Computed values

compound & case & functional & remark & largest Cl–Nb–N bond angle [deg] \\
\hline
gaseous NbCl4(NHtBu)⁺ & doublet, cation of: (tert-butylamido)tetrachloroniobium & ωB97X-D3(BJ) & the ion is at best metastable & 130 \\